Computed values

At the r2SCAN level, ScMoC2 (scandium molybdenum carbide) (R-3m, no. 166) shows an electrons per atom (filled shells, Sc 3d) of 1.9, an electrons per atom (filled shells, Mo 4d) of 4.8, an electrons per atom (filled shells, C 2p) of 3.3 and a band centre from the Fermi level (filled shells, C 2p) of -3.54 eV.
According to r²SCAN+rVV10, NaScSnCl6 (sodium scandium tin chloride) (P-31c, no. 163) has an electrons per atom (filled shells, Sc 3d) of 1.5, an electrons per atom (filled shells, Sn 5s) of 1.9, a band centre from the valence band top (filled shells, Sn 5s) of -4.61 eV, an electrons per atom (filled shells, Sn 5p) of 1.2, an electrons per atom (filled shells, Cl 3p) of 5.5 and a band centre from the valence band top (filled shells, Cl 3p) of -2.63 eV.
According to r²SCAN+rVV10, ordered Mg0.2Hg0.8Te (I-4m2, no. 119) has an electrons per atom (filled shells, Hg 5d) of 10, a band centre from the valence band top (filled shells, Hg 5d) of -6.92 eV, an electrons per atom (filled shells, Te 5s) of 1.9, a band centre from the valence band top (filled shells, Te 5s) of -11.17 eV, an electrons per atom (filled shells, Te 5p) of 4.9 and a band centre from the valence band top (filled shells, Te 5p) of -2.29 eV.
According to r2SCAN, Sc2Ru5ZnSi2 (P4/mbm) has a resistivity times mean free path along worst axis of 26.6 ×10⁻¹⁶ Ω m² and a spin polarisation of current of 9 %.
At the r2SCAN level, intermetallic MoCoZn2 (P4mm, no. 99) shows a nearest neighbours (Co–Zn) of 2.51 Å, a nearest neighbours (Mo–Co) of 2.56 Å and a nearest neighbours (Zn–Zn) of 2.65 Å.
At the r²SCAN+U level, Ac2CuPdO6 (actinium copper palladium oxide) (P21/c, no. 14) shows a mean Bader basin volume (Cu) of 8.3 Å³, a mean Bader basin volume (Pd) of 10.6 Å³, a mean Bader basin volume (Ac) of 20.0 Å³ and a mean Bader basin volume (O) of 11.7 Å³.
According to r2SCAN, ZrTiCS (P63mc, no. 186) has a mean interband ε2 from 800 to 2500 nm of 35.
According to r2SCAN, intermetallic MgRu2Ga2 (P4/mbm, no. 127) has a quadrupole coupling size (Ru) of 31.7 MHz, a highest NQR line (Ru) of 9.51 MHz, a field gradient Vzz (Ga) of -1.13 ×10²¹ V/m², a field gradient's asymmetry (Ga) of 0.16, a quadrupole coupling size (Ga) of 4.69 MHz and a highest NQR line (Ga) of 2.35 MHz.
At the r²SCAN+U shifted to the HSE06 gap level, RbFeMo2O8 (P-3m1) shows an onset of direct absorption at 1 per μm of 4.04 eV, a calculated onset above band gap of 0.16 eV, an onset of direct absorption at 10 per μm of 4.30 eV, a direct absorption at 589 nm of 0.00 per μm and an efficiency of an ideal solar cell 0.5 μm thick by direct absorption of 0.0 %.
According to r²SCAN+rVV10, Ca3SbP (Pmmn) has an electrons per atom (filled shells, Sb 5s) of 1.8, a band centre from the valence band top (filled shells, Sb 5s) of -8.16 eV, an electrons per atom (filled shells, Sb 5p) of 4.9, a band centre from the valence band top (filled shells, Sb 5p) of -1.22 eV, an electrons per atom (filled shells, P 3p) of 5.0 and a band centre from the valence band top (filled shells, P 3p) of -1.62 eV.
According to r2SCAN, ordered Cu3Sn0.5Si0.5 (Pmm2, no. 25) has a mean Bader basin volume (Cu) of 11.9 Å³, a mean Bader basin volume (Sn) of 17.4 Å³ and a mean Bader basin volume (Si) of 14.2 Å³.
At the r²SCAN+rVV10 level, KGaGeS4 (P21) shows a mean Bader basin volume (K) of 22.5 Å³, a mean Bader basin volume (Ga) of 12.3 Å³, a mean Bader basin volume (Ge) of 12.7 Å³ and a mean Bader basin volume (S) of 33.2 Å³.
At the r2SCAN level, intermetallic ScPt9Al2 (P4/mmm, no. 123) shows a plasma frequency of 3.95 eV, a rms Fermi velocity of 3.78 ×10⁵ m/s, a resistivity times mean free path of 12.9 ×10⁻¹⁶ Ω m², a lowest plasma frequency of 3.28 eV, a highest plasma frequency of 4.24 eV and a resistivity times mean free path along best axis of 11.3 ×10⁻¹⁶ Ω m².
According to r2SCAN, LiSr2OsN4 (P21/m) has a hole mass (along b) of 1.6 m_e, a hole mass (at 12° from c) of 6.4 m_e and a hole mass (at 12° from the normal to the bc plane) of 29 m_e.
According to r2SCAN, PrFe4B4 (praseodymium iron boride) (P42/n, no. 86) has a volume of 11 Å³ per atom.
According to r2SCAN, ScRuRhGe (F-43m) has an interband ε2 (0.5 eV) of 27, an interband ε2 (0.75 eV) of 20, an interband ε2 (1 eV) of 23, an interband ε2 (1.25 eV) of 25, an interband ε2 (1.5 eV) of 24 and an interband ε2 (2 eV) of 24.